{"compound": "As1 F5 Tl2", "space_group": "Cmcm", "method": "r2SCAN+rVV10", "CBM effective mass [m_e]": 0.65}
{"compound": "Cs4 F2 Se1", "space_group": "Cmcm", "method": "r2SCAN+rVV10", "CBM effective mass [m_e]": 0.44}
{"compound": "KTl2TbBr6", "space_group": "R3", "method": "r2SCAN+rVV10", "CBM effective mass [m_e]": 1.80}
{"compound": "cesium rubidium gold arsenide (CsRbAuAs)", "space_group": "P2₁/m", "method": "r2SCAN+rVV10", "CBM effective mass [m_e]": 0.39}
{"compound": "potassium tantalum sulfide (K₃TaS₄)", "space_group": "Pnma", "method": "r2SCAN+rVV10", "CBM effective mass [m_e]": 2.60}
{"compound": "lithium nickel chloride (Li₂NiCl₄)", "space_group": "Cmmm", "method": "r2SCAN+U", "CBM effective mass [m_e]": 4.40}
{"compound": "barium gallium protactinium bromide (BaGa₂PaBr₈)", "space_group": "P2/m", "method": "r2SCAN+rVV10", "CBM effective mass [m_e]": 8.80}
{"compound": "K1 O6 Sr1 W1 Y1", "space_group": "F4̄3m", "method": "DFT-r2SCAN", "CBM effective mass [m_e]": 0.71}
{"compound": "sodium magnesium manganese oxide (Na₂MgMn₂O₆)", "space_group": "R3̄", "method": "r2SCAN+U", "CBM effective mass [m_e]": 3.20}
{"compound": "Y4Cu6MnS10", "space_group": "P-1", "method": "DFT-r2SCAN", "CBM effective mass [m_e]": 1.10}
{"compound": "potassium sodium indium phosphide (K₂NaInP₂)", "space_group": "Ibam", "method": "r2SCAN+rVV10", "CBM effective mass [m_e]": 0.21}
{"compound": "cesium potassium zinc bromide (Cs₃KZn₂Br₈)", "space_group": "P3̄m1", "method": "r2SCAN+rVV10", "CBM effective mass [m_e]": 0.37}